Simulation summary

1. hexagonal BN, interstitial molybdenum: r²SCAN+rVV10 with HSE06 band edges (remark: a lower state may be missing; such peaks were too low in GaN) luminescence band maximum for radiative capture of an electron by the defect with charge +1 2.52 eV
2. InAl7N8 (Cm), carbon replacing nitrogen, an ordered alloy, on the 2a site with 4 Al neighbours at a mean 1.92 Å: r²SCAN with HSE06 band edges (remark: such peaks were too low in GaN; this method missed its lab check on levels) luminescence band maximum for radiative capture of an electron by the defect with charge 0 2.00 eV
3. wurtzite GaN (P6_3mc), antimony replacing gallium: r²SCAN with HSE06 band edges (remark: such peaks were too low in GaN) photoluminescence peak energy for radiative recombination of a valence-band hole with the defect in charge state +1 1.82 eV
4. 4H-SiC, germanium replacing carbon, on the 2b site with 4 Si neighbours at a mean 1.88 Å: r²SCAN with HSE06 band edges (remark: such peaks were too low in GaN) luminescence band maximum for radiative capture of an electron by the defect with charge +1 2.22 eV
5. monoclinic HfO2 (P21/c), interstitial Fe: r²SCAN with HSE06 band edges (remark: a lower state may be missing; such peaks were too low in GaN) photoluminescence peak energy for radiative recombination of a valence-band hole with the defect in charge state +1 2.15 eV
6. HfZrO4 (P-1), Au on Zr's site, an ordered alloy: r²SCAN with HSE06 band edges (remark: such peaks were too low in GaN) photoluminescence peak energy for radiative recombination of a valence-band hole with the defect in charge state -2 2.21 eV
7. diamond (C), interstitial sodium: r²SCAN with HSE06 band edges (remark: the carriers may be the host's own; a lower state may be missing; such peaks were too low in GaN) photoluminescence peak energy for radiative recombination of a valence-band hole with the defect in charge state 0 2.65 eV
8. 2H-MoS2 (P6_3/mmc), germanium replacing sulfur: r²SCAN+rVV10 with HSE06 band edges (remark: such peaks were too low in GaN) photoluminescence peak energy for radiative recombination of a valence-band hole with the defect in charge state -2 0.90 eV
9. α-Al2O3, germanium replacing aluminum: r²SCAN with HSE06 band edges (remark: such peaks were too low in GaN; this method missed its lab check on levels) photoluminescence peak energy for radiative recombination of a valence-band hole with the defect in charge state -1 3.92 eV
10. t-ZrO2, interstitial sodium: r²SCAN with HSE06 band edges + a polaron self-interaction correction (remark: a lower state may be missing; such peaks were too low in GaN) photoluminescence peak energy for radiative recombination of a valence-band hole with the defect in charge state 0 4.57 eV
11. GeSi3 (P-4m2), rhenium replacing germanium, an ordered alloy: r²SCAN with HSE06 band edges (remark: such peaks were too low in GaN; this method missed its lab check on levels) luminescence band maximum for radiative capture of an electron by the defect with charge 0 0.50 eV
12. rutile SnO2 (P42/mnm), Mo on Sn's site: r²SCAN with HSE06 band edges (remark: such peaks were too low in GaN) photoluminescence peak energy for radiative recombination of a valence-band hole with the defect in charge state +1 0.68 eV